Calculated properties

With PBE, we obtain for HfPtS2Se2 (Pm) (+6.75% shear strain between [010] and [100]) a harmonic average of the effective mass of holes over crystal directions of 0.545 m_0.

Calculations on La2YAl3O9 (P-3m1) (+1.6% strain applied along the [11-20] axis) with r2SCAN+D3(BJ)-ATM yield a harmonic average of the effective mass of holes over crystal directions of 0.874 m_0, an energy relative to the unstrained structure of 3.062 meV per atom and a uniaxial stress (tension positive) of 5.780 GPa.

Calculations on Zn2SnGeO6 (R3) (-1.5% biaxial strain in the (0001) plane) with r2SCAN yield a harmonic average of the effective mass of holes over crystal directions of 2.455 m_0.

Calculations on ordered W0.5Mo0.5O3 (P2_1/m) with LDA yield a harmonic average of the effective mass of holes over crystal directions of 1.654 m_0.